Computed values

[DFT-r2SCAN] Ra3BaCo4O12 (space group Pmm2), species: O2, start: crystal: energy to give off O2 = 4.21 eV per molecule, mass that the first step gives off as O2 = 1.3 %